First-principles data

Crystal; Space group; Case; Method; Theoretical lowest direct band-gap energy E_dir [eV]
Sn3Ge3N8; R3; -0.8% biaxial strain in the (0001) plane; PBE; 0.620
HgKNaTe2; P-4m2, tetragonal; -; PBE0; 1.160
ZnMgTe2; P3m1, trigonal; -; PBEsol; 1.457
ScSbSe2Te; -; freestanding sheet; PBEsol; 1.324